DFT results

| crystal | case | theory | remark | log k (base 10, k in s⁻¹) for the surface reaction from the adsorbed state at 250 °C |
|---|---|---|---|---|
| hydroxylated m-ZrO2(-111) surface (4.5 bridging OH/nm²) | reaction O-H* + Hf(NMe2)4 → O-Hf(NMe2)3* + HNMe2 (Hf(NMe2)4 = tetrakis(dimethylamido)hafnium) at a full inhibitor layer of butanethiol (bound by BuSH + OH* → C4H9S* + H2O; 3.0 per nm²), 1.33 nm² surface unit cell, gas-phase pressure of 10 Pa | transition-state theory on ωB97M-V//r2SCAN+rVV10 | not checked against measurements; with estimated vibrations | -4.8 |